Computed values

a-InGaZnO4, O atom (bonded to 3 In and 1 Ga; 3.27 Å from the defect) at an O vacancy holding one H (charge +1; as H on metal; the missing O was bonded to 1 In, 1 Ga and 2 Zn; nearest metals Ga at 1.9 Å, Zn at 2.3 Å, Zn at 2.4 Å, In at 2.5 Å and Zn at 3.2 Å); LAK on r2SCAN geometries (remark: such values missed their lab check; a learned potential made the glass); nuclear quadrupole coupling constant C_Q of ¹⁷O -2.54 MHz